[DFT-r2SCAN] tetragonal ScGaAl₂N₄ (110) surface [P4mm, #99], 4.3 Å thick (remark: doubtful: it includes the strain energy of another functional's geometry): surface energy = 1.22 J/m2
[PET-OMAD-S (machine-learned potential)] orthorhombic HfZrN [Pmn2₁, #31]: bulk modulus = 168 GPa
[PET-OMAD-S (machine-learned potential)] hexagonal TaPbSe₂ (11-20) surface [P-6m2, #187], 5.1 Å thick: surface energy = 0.92 J/m2
[rev-vdW-DF2] marcasite FeTe₂ [Pnnm, #58], bismuth atom occupying a tellurium lattice site, 1/16 substitution: density of states within about 0.4 eV of the Fermi level = 0.447 states/eV per atom
[DFT-PBEsol] NiFe [Pmmn], (100) surface, 5.0 Å film: work function = 4.32 eV
[DFT-PBE] Y2In2Sc4AlGa3N12 [C2]: mean distance from Al to its 6 nearest neighbours = 2.148 Å, mean distance from Ga to its 6 nearest neighbours = 2.254 Å
[DFT-PBEsol] trigonal Zn₂SeS [P3m1, #156], aluminum atom occupying a zinc lattice site (next to 3 S and 1 Se), 1/16 substitution (remark: doubtful): net spin moment of the cell = 0.127 μB, largest spin moment on one atom = 0.012 μB
[DFT-PBEsol] cubic Ni₂ZnCu (110) surface [Fm-3m, #225], 6.0 Å thick (remark: doubtful): density of states within about 0.2 eV of the Fermi level = 0.604 states/eV per atom
[PET-OMat-S+D3(BJ) (machine-learned potential)] BiSb₃Te₆, two-dimensional structure: energy of formation = -0.07 eV/atom
[DFT-PBEsol] TiMoN₂, (10-10)-oriented slab, ~7 Å thick: lattice constant a = 2.832 Å, lattice constant b = 5.528 Å, mean distance to the nearest neighbour = 2.067 Å, height between the outermost atoms = 6.116 Å
[DFT-PBE] orthorhombic Fe₂CoCu (110) surface [Pmmm, #47], 6.2 Å thick: surface energy = 2.00 J/m2
[PBEsol+D3(BJ)] Al4PAs2Sb [Pmm2]: energy of formation = -0.29 eV/atom
[DFT-PBEsol] rhombohedral Ga₅P₄As [R3m, #160]: lattice constant a = 3.877 Å, lattice constant c = 47.47 Å, density = 4.414 g/cm³, mean distance to the nearest neighbour = 2.362 Å, shortest distance between two atoms = 2.351 Å
[DFT-HSE06] tetragonal YSc₂InN₄ [I-4m2, #119]: theoretical band gap = 1.76 eV
[revPBE+D3] monoclinic GaAlN₂ [Cm, #8], zinc atom occupying a gallium lattice site (site 1 of 2), 1/8 substitution (remark: doubtful: the moment doesn't fit the electron count, so bands are partly filled on this k-mesh): net spin moment of the cell = 0.653 μB, largest spin moment on one atom = 0.145 μB
[DFT (LDA)] CuGaAl [F-43m], (110) surface, 12.2 Å film (remark: doubtful): density of states within about 0.2 eV of the Fermi level = 0.325 states/eV per atom
[DFT-PBE] orthorhombic ReCoP (010) surface [Pnma, #62], 3.8 Å thick: mean distance to the nearest neighbour = 2.290 Å, distance between the film's outermost nuclei = 2.224 Å, shortest distance between two atoms = 2.229 Å
[LAK] monoclinic HfO₂ (001) surface, 10.3 Å thick: electron affinity = 3.29 eV; vs measured: HfO2 (phase not stated): electron affinity 2.5 eV
[SevenNet-0+D3(BJ) (machine-learned potential)] rhombohedral InGaZnO₄ [R3m, #160], neutral antisite zinc on the gallium sublattice, supercell size: 28 atoms, reference: pure elements: defect formation energy = 2.07 eV
[DFT-PBEsol] cubic Hf₂Mn [Fd-3m, #227], magnesium atom occupying a manganese lattice site, 1/8 substitution: substitution energy = 1.75 eV
[DFT-PBEsol] BiSbSeTe₂, zinc atom occupying an antimony lattice site in a sheet, x_Zn = 14.3% (remark: doubtful): work function = 5.34 eV
[DFT-PBE] hexagonal CaCuP (11-20) surface [P6₃/mmc, #194], 8.1 Å thick: mean distance to the nearest neighbour = 2.471 Å, distance between the film's outermost nuclei = 6.064 Å, shortest distance between two atoms = 2.238 Å
[DFT-PBE] half-Heusler LiCdAs [F-43m], (110) surface, 6.7 Å film: mean distance to the nearest neighbour = 2.689 Å, distance between the film's outermost nuclei = 4.846 Å, shortest distance between two atoms = 2.673 Å
[DFT-PBEsol] monoclinic HfSnS₄ (100) surface [P2₁, #4], 12.4 Å thick: electron affinity = 5.92 eV